First-principles data

Ca1 Si1 Te3 [R3m] | r²SCAN+rVV10 | near-Fermi-level density of states (DOS, window half-width ≈ 0.2 eV) 0.677 states/eV per atom
Ge3 Sb2 Se3 Te3 [Cm] | SCAN | computed bandgap energy 0.44 eV
Al2 Zn1 [P-3m1], (10-10)-oriented surface, 14.5 Å film | DFT (PBE) | work function Φ 4.00 eV
S4 Sn1 Zr1 [Imma], (110)-oriented surface, 5.1 Å film | DFT (PBEsol) (remark: doubtful: it includes the strain energy of another functional's geometry) | surface energy γ 0.42 J m⁻²
MnS2 [Fd-3m], (001) surface, 7.0 Å film | SevenNet-0 (machine-learned potential) | surface energy γ 0.33 J m⁻²
ordered GeTe0.5S0.5 [Pm] | MACE-MPA-0 (machine-learned potential) | cell volume per atom 25.2 Å3/atom
C1 Si3 [Pm] | DFT (r2SCAN) | near-Fermi-level density of states (DOS, window half-width ≈ 0.4 eV) 0.158 states/eV per atom
B2 Cr1 Fe1 [Pmc21], (010)-oriented surface, 4.1 Å film | DFT (PBEsol) (remark: doubtful) | magnetic moment 0.33 μB per atom
ZrGe5N8 [R-3m], neutral N interstitial, 28-atom cell, from the pure elements | LAK (remark: doubtful: it includes the strain energy of another functional's geometry) | defect formation energy 3.82 eV
Ga1 In1 S3 [R3c], (11-20)-oriented surface, 9.5 Å film | DFT (PBEsol) | surface energy γ 0.48 J m⁻²
Ga1 N3 Sc2 [I4/mmm], (110)-oriented surface, 4.4 Å film | DFT (PBEsol) | surface energy γ 1.13 J m⁻²
Al1 As3 Ga1 In1 [P3m1], (11-20)-oriented surface, 4.1 Å film | PBE+D3(BJ) (remark: doubtful: it includes the strain energy of another functional's geometry) | surface energy γ 0.64 J m⁻²